La8Ag2Au in C2/m; DFT-r2SCAN; La 5d orbital occupancy per atom: 2.3; lanthanum 5d band centre (filled states only, Fermi level at zero): -1.15 eV; La 4f orbital occupancy per atom: 0.1; lanthanum 4f band centre (filled states only, Fermi level at zero): -1.02 eV; Ag 4d orbital occupancy per atom: 9.7; silver 4d band centre (filled states only, Fermi level at zero): -5.20 eV